DFT results

CN5Nb4Ta2 [P-6m2], neutral C-site vacancy, 48-atom cell, chemical potentials of the pure elements by DFT (r2SCAN) => ΔEf 2.25 eV
HfLa2O6Sr [R3], neutral La-site vacancy (site 1 of 2), 40-atom cell, chemical potentials of the pure elements by AM05 (remark: doubtful: it includes the strain energy of another functional's geometry) => ΔEf 11.88 eV
Ge2La2NSc2 [I4/mmm], neutral Sc-site vacancy, 35-atom cell, chemical potentials of the pure elements by DFT (PBEsol) => ΔEf 3.07 eV
In2Ga5PAs6 [R3m], neutral In vacancy (site 2 of 2), 42-atom cell, from the pure elements by SevenNet-0 (machine-learned potential) => ΔEf 1.48 eV
ordered ScP0.5As0.5 [R-3m], neutral interstitial Li atom, 28-atom cell, chemical potentials of the pure elements by r2SCAN+D3(BJ) => ΔEf 0.54 eV
ordered WS0.25Te1.75 [P3m1], neutral Te-site vacancy (site 3 of 7), 36-atom cell, chemical potentials of the pure elements by r2SCAN+rVV10 => ΔEf 2.74 eV
Sc5N4 [R-3m], neutral Sc vacancy (site 3 of 3), 36-atom cell, N-rich by DFT (PBEsol) => ΔEf 2.42 eV
GeSi5 [P2], neutral Ge-site vacancy, 48-atom supercell, Ge-rich conditions by PET-OMat-S (machine-learned potential) => ΔEf 3.52 eV
C3N6Sc2 [C2/m], neutral Sc-site vacancy, 33-atom cell, chemical potentials of the pure elements by r2SCAN+rVV10 => ΔEf 10.81 eV
AlMgZn [P31m], neutral antisite Al on the Zn sublattice (next to 3 Al and 6 Mg), 27-atom cell, chemical potentials of the pure elements by optB88-vdW (remark: doubtful: it includes the strain energy of another functional's geometry) => ΔEf 0.43 eV
CrNb5 [Cmmm], neutral Cr-site vacancy, 24-atom supercell, Cr-rich conditions by PET-OMat-S (machine-learned potential) => ΔEf 2.03 eV
Ge11Si [P1], neutral antisite Si on the Ge sublattice (site 2 of 6), 36-atom supercell, Ge-rich conditions by DFT (LDA) (remark: doubtful: it includes the strain energy of another functional's geometry) => ΔEf -0.10 eV
Hf6RhSn2 [P-62m], neutral Sn-site vacancy, 27-atom cell, chemical potentials of the pure elements by MS0 (remark: doubtful: it includes the strain energy of another functional's geometry) => ΔEf 3.70 eV
ordered Sn0.1875Ge0.8125 [Cm], neutral Ge-site vacancy (site 7 of 13), 48-atom supercell, Sn-rich conditions by r2SCAN+SOC (remark: doubtful: it includes the strain energy of another functional's geometry) => ΔEf 2.35 eV
Al3Ga3N5P [Cm], neutral N-site vacancy (site 4 of 5), 36-atom cell, chemical potentials of the pure elements by DFT (LDA) (remark: doubtful: it includes the strain energy of another functional's geometry) => ΔEf 5.00 eV
Al2Ba2CaPt7 [R-3m], neutral antisite Pt on the Al sublattice, 48-atom cell, chemical potentials of the pure elements by DFT (r2SCAN) (remark: doubtful) => ΔEf 2.03 eV
InPdSr [P-6m2], neutral Sr-site vacancy, 36-atom cell, chemical potentials of the pure elements by DFT (PBEsol) (remark: doubtful) => ΔEf 2.60 eV
AlCoV2 [I4/mmm], neutral Al-site vacancy, 32-atom cell, chemical potentials of the pure elements by DFT (PBEsol) => ΔEf 3.29 eV
Ir3PtNi4Si8 [Pm], neutral Si vacancy (site 6 of 8), 32-atom cell, from the pure elements by DFT (PBEsol) => ΔEf 2.70 eV
La4BiAsSe2 [P2/m], neutral La vacancy (next to 1 As, 2 Bi and 3 Se), 32-atom cell, from the pure elements by DFT (PBEsol) (remark: doubtful) => ΔEf 3.12 eV
Ir2Si2Sr [I4/mmm], neutral antisite Si on the Ir sublattice, 45-atom cell, chemical potentials of the pure elements by r2SCAN-L (remark: doubtful: it includes the strain energy of another functional's geometry) => ΔEf 2.92 eV
Al2CuTi [P1], neutral Cu-site vacancy, 36-atom cell, chemical potentials of the pure elements by PET-OMAD-S (machine-learned potential) => ΔEf 1.18 eV
KTe3O6F [R-3], neutral O interstitial, 44-atom cell, from the pure elements by r2SCAN+D4 (remark: doubtful: it includes the strain energy of another functional's geometry) => ΔEf 0.19 eV
HfMnO4 [P2/c], neutral Mn vacancy, 24-atom cell, from the pure elements by DFT (PBEsol) (remark: not the ground state) => ΔEf 8.67 eV